Calculations on the AlH dissociation step on Al-terminated RuAl(100) (AlH(a) → Al(a) + H(a)) with optB88-vdW//rev-vdW-DF2 (remark: this method puts whole depositions too far uphill) yield a ΔE$_{r}$ (each adsorbed species calculated separately) of 0.31 eV.
Calculations on the gas-phase reaction AlHBr2 → AlBr2 + H with a collision-limit estimate on r²SCAN-D4//PBE0-D3(BJ) with Lindemann falloff (remark: not checked against measurements) yield a log10 of the upper-bound rate coefficient in s⁻¹ (300 °C, 100 Pa N$_{2}$ buffer gas) of -16.9.
Calculations on Ir(111) with adsorbed IrI3 with RPBE//rev-vdW-DF2 (remark: the same calculation in rev-vdW-DF2 missed its lab check on binding energies) yield an adsorption free energy in the harmonic approximation at 200 °C and 10 Pa of -2.48 eV, an adsorption free energy in the harmonic approximation at 300 °C and 10 Pa of -2.17 eV and an adsorption free energy in the harmonic approximation at 400 °C and 10 Pa of -1.87 eV.
With DFT-r2SCAN, we obtain for an added Co atom in a-HfSiO$_{4}$ (charge state q = -1, electron chemical potential at midgap, average over the cells' most stable sites) (remark: not checked against measurements; a learned potential made the glass) a solution energy relative to bulk Co of 3.66 eV and a solution energy relative to an isolated Co atom of -0.97 eV.
Calculations on a C dangling bond (backed by three C, a C on a Si site of the top layer) with P in place of the C near the interface of SiO2 on the polar faces of 4H-SiC (model 4) (1.1 Å from the SiO$_{2}$/4H-SiC(0001) Si-face interface (interface 1), on the 4H-SiC side) with DFT-r2SCAN (remark: one site in one model; not checked against measurements) yield a passivation reaction energy (negative if exothermic) exchanging atoms with black P and graphite (Fermi level at mid-gap of 4H-SiC) of -2.75 eV.
With LAK on r²SCAN geometries, we obtain for an In atom (bonded to 6 O at 2.13 to 2.28 Å) in a-In–Ga–Zn–O with cation ratio In:Ga:Zn = 1:1:2 (melt-quench model no. 6, without defects) (remark: such values missed their lab check, which had only other elements; a learned potential made the glass) a ¹¹⁵In nuclear quadrupole coupling constant (C_Q) of -213 MHz.
Calculations on Os_Ru at an edge ⟨a⟩ dislocation with a prismatic glide plane in ruthenium (Ru) (P6$_{3}$/mmc) (b = 1/3⟨11-20⟩, line direction [0001], slip plane (1$\bar{1}$00), one defect per 8.5 Å of dislocation line) with RPBE on PBEsol geometries (remark: the same calculation in r2SCAN missed its lab check in other metals) yield a defect–dislocation interaction energy, with attraction counted as positive of 0.02 eV.
With HSE06 on r²SCAN geometries, we obtain for an O atom (bonded to 1 In and 3 Zn; 3.90 Å from the defect) at interstitial H (charge -1; as a hydroxyl; nearest metals Zn at 2.4 Å, Zn at 2.5 Å, Ga at 2.5 Å, Ga at 2.8 Å and In at 3.2 Å) in a-In–Ga–Zn–O with cation ratio In:Ga:Zn = 1:1:4 (remark: such values missed their lab check; a learned potential made the glass; it may ionize in a larger cell; metals trap two of the electrons, and in HSE06 such forms are almost never as stable as charge +1; includes a lasting rearrangement of the glass) a ¹⁷O quadrupole coupling constant (C_Q) of -3.47 MHz.
With DFT-HSE06, we obtain for an oxygen-site vacancy neighboring an oxygen-site vacancy in alpha-alumina (R$\bar{3}$c) (charge +1, spin 1/2, about Ci symmetry, nucleus: O with 4 Al at 1.84 to 1.98 Å, 1.84 Å from the atom with the most spin, mean of 2 alike) a ¹⁷O A-tensor eigenvalue of smallest magnitude of -6.41 MHz, a ¹⁷O principal hyperfine coupling constant (middle by magnitude) of -6.45 MHz, a ¹⁷O A-tensor eigenvalue of largest magnitude of -12.5 MHz and a core spin-polarisation contribution to A$_{iso}$(¹⁷O) of 1.39 MHz.
With HSE06 on r²SCAN geometries, we obtain for an H atom (neighbours Ga at 1.62 Å (which has 3 O), In at 2.10 Å (4 O); nearest O at 2.60 and 2.69 Å) at an O vacancy holding one H (charge 0; as H on metal; the missing O was bonded to 2 In and 1 Ga; nearest metals In at 1.9 Å, Ga at 2.0 Å, In at 2.2 Å, Zn at 3.9 Å and Zn at 3.9 Å) in low-density amorphous InGaZnO$_{4}$ (5.53 g/cm³) (remark: a learned potential made the glass; this form is never the stable one in HSE06) an integrated s spin density within the atom's PAW sphere of 0.021 electrons.
With CCSD(T)//ωB97X-D3(BJ), we obtain for the gas-phase dissociative electron attachment e⁻ + Co(OMe) → Co⁻ + OCH3 (remark: not checked against measurements; a ground state's spin is unsure) a minimum energy thermochemically required for the reaction at 0 K of 2.16 eV.
With r²SCAN+rVV10, we obtain for orthorhombic antipolar ZrO$_{2}$ (space group No. 61, Pbca) containing silicon on 6.25% of its cation sites (on a (111) polar-phase template at 0% epitaxial strain, in its own energetically favored orientation, one Zr$_{30}$Si$_{2}$O$_{64}$ quasirandom configuration) an average Bader charge of Si of 3.27 e, an average Bader charge of Zr of 2.69 e and an average Bader charge of O of -1.36 e.